Computed values

PBEsol predicts that Ca₂SiSe₄ (space group Cmmm) has a bulk modulus B of 43 GPa.
r2SCAN gives Ag₂Cr₂SnS₆ (space group C2/m) (C2/m ordering, 67% unlike pairs) a net magnetic moment μ of 0.55 μ_B/atom.
PBEsol+D3(BJ) gives Al₂TeS₄ (space group C2/m) a direction-averaged hole mass mh (harmonic mean) of 0.907 m_0.
rVV10 predicts that C₆H₈Cl₆Cu₂N₄ (space group P-1) (-0.8% (001) biaxial strain) (remark: not the ground state) has a calculated band-gap energy of 0.23 eV.